Computed values

| compound | space group | case | functional | work function [eV] |
|---|---|---|---|---|
| Pd$_8$SbSe$_2$ | C2/m | (110) surface plane, 7.7 Å film | HISS | 4.9 |
| NbRh2Al3 | - | (110) film, about 8 Å thick (on the ordered crystal's own axes), with Cu for the outermost Al | PBEsol | 4.6 |